In diffusing by the vacancy mechanism in TiSi2 in Cmcm (on Si's site, paired with a vacancy of Si, axes a < c < b) was studied in r²SCAN, where its Q_B(In, TS) from Bader charge analysis equals -0.01 e, its magnetic moment of In at the transition state equals 0 μ_B, its relaxation volume at the saddle point equals 4.9 Å3, its minimum In-Si distance at the transition state equals 2.59 Å and its minimum In-Ti distance at the transition state equals 2.73 Å. Within ωB97X-D3(BJ), gaseous W(CO)4(py) (name: tetracarbonyl(pyridine)tungsten) is found to have a shortest centre–ligand W–C bond distance of 1.935 Å, a maximum W–C distance (central atom to ligand) of 2.039 Å, a tungsten–nitrogen distance of 2.277 Å, a minimum bond angle θ(C–W–C) of 86 deg, a widest angle at tungsten between two W–C bonds of 169 deg and a smallest angle between W–C and W–N bonds at the same W atom of 95 deg. Within TASK, a N_3≡Ge configuration, Ge substituting for the dangling-bond Ga, near the interface of Si3N4 on the polar GaN faces (0.6 Å into the GaN from interface 1, the Ga face, (0001), of GaN against Si3N4) (remark: one site in one model; the same calculation in HSE06 missed its lab check) is found to have a defect transition level (+2/+1) above E_V of GaN of 0.50 eV and a defect transition level (+1/0) above E_V of GaN of 0.98 eV. The reaction H(g) → H(surface) on H-covered Ag(111) at a coverage of 4.6 H atoms/nm², starting from the clean surface (0.86 nm² cell) was studied in rev-vdW-DF2//r2SCAN+rVV10 (remark: r2SCAN+rVV10 missed its lab check), where its average reaction energy from zero to this coverage equals -2.26 eV. An As atom (bonded to 1 Ga at 2.48 Å, 1 In at 2.69 Å and 1 Al at 2.73 Å; 2.3 Å from the defect's centre; 0.8 Å into the In0.5Ga0.5As from the interface) at an As dangling bond (backed by one Al, one Ga and one In) with added OH (charge -1; spin moment 1 μB; 0.1 Å into the In0.5Ga0.5As from the interface) in a stack of Al2O3 on As-terminated In0.5Ga0.5As(001) was studied in PBEsol ΔSCF on HSE06 geometries (remark: atoms' shifts narrowly missed their lab check; one small model of the interface; the alloy is an ordered stand-in; the passivant doesn't stay bonded at the defect; the defect has rebonded away from its first site), where its initial-state part of ΔE_B(As 3d) w.r.t. the mean E_B of interior sites in In0.5Ga0.5As with the defect absent equals -0.06 eV and its As 3d CLS, final-state term (zero at the mean line inside defect-free In0.5Ga0.5As) equals -0.26 eV. A Zn atom (bonded to 4 O at 1.87 to 2.07 Å) in amorphous Ga-Zn oxide (Ga:Zn = 1:5) (defect-free, quenched sample 6) was studied in LAK on r2SCAN geometries (remark: such values missed their lab check; a learned potential made the glass; the sign means little, as η is near 1), where its nuclear quadrupole coupling constant C_Q of ⁶⁷Zn equals -22.8 MHz. Within HSE06 ΔSCF on r2SCAN geometries, Sc on Si's site next to a vacancy of C in 4H-SiC in P63mc (4H polytype, charge +1, on the C site with 4 Si at 1.88 to 1.90 Å and the Si site with 4 C at 1.88 to 1.89 Å, atom: C with 3 Si at 1.84 to 1.85 Å and 1 Sc at 2.17 Å, 2.2 Å from the defect) (remark: such values missed their lab check) is found to have a C 1s XPS chemical shift vs. the equivalent site in the defect-free crystal of -0.57 eV and a C 1s BE shift referenced to the mean over C sites in the pristine host of -0.55 eV. Within r2SCAN+rVV10//rev-vdW-DF2, the reaction Cu(hfac)(cod)(g) + 13/2 H2O2(g) → Cu(s) + cyclo[CH2CHCHCH2CHCHCHCH](g) + 5 CO2(g) + 5 H2O(g) + 6 HF(g) (cod: 1,5-cyclooctadiene, hfac: hexafluoroacetylacetonate) (remark: this method missed its lab check, putting depositions too far uphill) is found to have an electronic reaction energy ΔE_r of -21.07 eV, a free energy change of the reaction at 200 °C, 1 bar of each gas of -28.04 eV, a free energy change of the reaction at 300 °C, 1 bar of each gas of -29.39 eV and a free energy change of the reaction at 400 °C, 1 bar of each gas of -30.73 eV. atomic nitrogen occupying a subsurface interstice of aluminum/ruthenium-terminated RuAl(110) (the most weakly bound atom of an adsorbed layer of 5.3 N atoms/nm² (4 per cell), with the others left on the surface, most stable site up to 2.15 Å deep) was studied in rev-vdW-DF2, where its largest shift in a host atom's position caused by all nitrogen atoms in the cell equals 0.56 Å and its substrate deformation energy per supercell caused by all its N atoms equals 1.72 eV. The reaction Cu* + Cl* + CO(g) → Cu vacancy + CuCl(CO)(g) at a top Cu atom (originally bonded to 3 Cl) on CuCl(110) (1.60 nm² cell) was studied in ωB97M-V//r2SCAN+rVV10 (remark: not checked against measurements; the whole slab distorted, so it may not be the real surface), where its ΔE_overall per atom removed equals 1.13 eV. An ordered substitutional alloy with Os occupying 1/16 of the Mo sites in Mo in Im-3m (neutral Mo15Os cell of symmetry Pm-3m) was studied in PBEsol, where its average lattice parameter a referred to the host unit cell equals 3.125 Å. An In atom (bonded to 6 O at 2.07 to 2.32 Å) in amorphous In-Ga-Zn oxide (In:Ga:Zn = 3:2:1) (defect-free, quenched sample 6) was studied in r2SCAN with semicore states (remark: such values missed their lab check, which had only other elements; a learned potential made the glass), where its nuclear quadrupole interaction constant C_Q(¹¹⁵In) equals -267 MHz. The N_{i}–Bi_{Si} center in Si-I (charge +1, spin 1/2, about Cs symmetry, nucleus: Si with 4 Si at 2.36 Å, 9.56 Å from the atom with the most spin) was studied in HSE06 (remark: sensitive to the k-mesh; the isotropic part lacks core polarization), where its smallest-magnitude principal value of the ²⁹Si hyperfine tensor equals -15.5 MHz, its intermediate-magnitude principal value of the ²⁹Si hyperfine tensor equals -16.3 MHz and its ²⁹Si HF tensor principal value A_ii (largest in magnitude) equals -22.0 MHz. Within LAK on r2SCAN geometries, a Zn atom (bonded to 4 O; 3.94 Å from the defect) at an O vacancy (charge 0; the missing O was bonded to 2 Ga and 1 Zn; nearest metals Ga at 1.4 Å, Zn at 1.7 Å, Ga at 1.8 Å, Zn at 3.3 Å and Ga at 3.5 Å) in Ga-Zn-O in the amorphous phase (Ga:Zn at. ratio 2:1) (remark: such values missed their lab check; a learned potential made the glass) is found to have a nuclear quadrupole coupling constant C_Q of ⁶⁷Zn of 19.9 MHz. Within HSE06-D3(BJ)//r2SCAN+rVV10, the reaction Zn* + 2 F* + Htfac(g) → Zn vacancy + ZnF(tfac)(g) + HF(g) (tfac = trifluoroacetylacetonate) at a top Zn atom (originally bonded to 5 F) on ZnF2(110) (1.65 nm² cell) (remark: r2SCAN+rVV10 missed its lab check on which materials etch) is found to have a ΔE_overall per atom removed of 3.08 eV. Within r²SCAN, Re_{In} in bixbyite In2O3 in Ia-3 (on the In site with 6 O neighbours at a mean 2.19 Å, net spin 0 μB at charge +4 and 1 μB at charge +3) (remark: such barriers missed their lab check, and real ones can be far lower) is found to have an electron capture barrier from Marcus theory (initial charge state +4) of 0.26 eV. Within PBEsol, a free-standing 0.79 nm thick (0001) film of Co in P63/mmc (4 atomic layers, with 9.6 Cl atoms/nm² adsorbed in an ordered layer on the top face, 300 K, current along [11-20], by projection on atomic spheres) (remark: a lower magnetic state may have been missed; the adsorbed atoms are so close that they probably repel and overlap) is found to have a fraction of the ballistic conductance carried by the adsorbed Cl atoms of 5.5 %, a relative contribution of atomic layer 1 from the top to the ballistic conductance of 25.0 %, a relative contribution of atomic layer 2 from the top to the ballistic conductance of 22.6 %, a relative contribution of atomic layer 3 from the top to the ballistic conductance of 20.9 % and a relative contribution of atomic layer 4 from the top to the ballistic conductance of 25.9 %. The Vac_{Ge}–S_{Ge} center in α-Ge (in its lowest form at each charge) was studied in HSE06 (remark: a charge isn't stable at this strain), where its formation energy shift for q = +1 at E_F = E_V under +2% in-plane biaxial strain on (001), energetically preferred orientation equals 213 meV. Within optB88-vdW//rev-vdW-DF2, the reaction ZrCp2* → Zr(Cp)* + (Cp)* on Al-terminated D023-ZrAl3(110) (remark: the same calculation in rev-vdW-DF2 missed its lab check; the saddle is mainly another motion than the bond's breaking) is found to have a forward activation barrier from the adsorbed reactant of 0.26 eV. Within r²SCAN, V_O at the c-type threading screw dislocation in ZnO in P6_3mc (Burgers vector [0001], line along [0001], lowest core structure found, one defect per 10.4 Å of line) (remark: this method missed its lab check in Si) is found to have a defect–dislocation binding energy at E_F = E_V + 0.1 eV, positive for attraction of 2.62 eV and a defect–dislocation binding energy at E_F = E_V + 1.17 eV, positive for attraction of 1.68 eV. A C atom (in C12H29N3Ta; bonded to N and 3 C) of the adsorbed product of the step O-H* + Ta(NtBu)(NEt2)3 → O-Ta(NtBu)(NEt2)2* + HNEt2 on hydroxylated monoclinic ZrO2(001) surface (7.5 bridging OH/nm²) (coverage 0.93 per nm²) was studied in r2SCAN ΔSCF on r2SCAN+rVV10 geometries (remark: its lab check passed, but had no case like this; the product may have lower forms), where its E_B(C 1s) (adsorbate-free surface E_vac = 0, calibrated to one experimental line) equals 290.52 eV. an O vacancy occupied by a single H atom in amorphous Ga-Sn-Zn-O (Ga:Sn:Zn = 1:2:4) (Fermi level at the conduction band minimum, against ½O2 and ½H2) was studied in HSE06 (remark: a learned potential made the glass; not checked against measurements), where its root-mean-square deviation of the formation energy from its site average, charge +1 equals 0.43 eV. the gas-phase ligand exchange TiI4 + In(CH3)3 → Ti(CH3)I3 + In(CH3)2I was studied in ωB97M-V//ωB97X-D3(BJ) (remark: not checked against measurements), where its molar reaction enthalpy Δ_rH at T = 298 K equals -40.9 kJ mol⁻¹, its molar Gibbs energy change on reaction at 100 °C and a pressure of 1 bar equals -45.9 kJ mol⁻¹, its molar Gibbs energy change on reaction at 200 °C and a pressure of 1 bar equals -48.2 kJ mol⁻¹, its molar Gibbs energy change on reaction at 300 °C and a pressure of 1 bar equals -50.7 kJ mol⁻¹ and its molar Gibbs energy change on reaction at 400 °C and a pressure of 1 bar equals -53.3 kJ mol⁻¹. An O atom (bonded to 2 Ga and 1 Zn; 3.70 Å from the defect) at interstitial H (charge -1; as a hydroxyl; nearest metals Ga at 2.4 Å, Zn at 2.5 Å, Zn at 2.5 Å, Ga at 2.6 Å and Ga at 2.7 Å) in Ga-Zn-O in the amorphous phase (Ga:Zn at. ratio 5:1) was studied in LAK on r2SCAN geometries (remark: such values missed their lab check; a learned potential made the glass; metals trap two of the electrons; includes a lasting rearrangement of the glass), where its C_Q(¹⁷O) equals 4.74 MHz.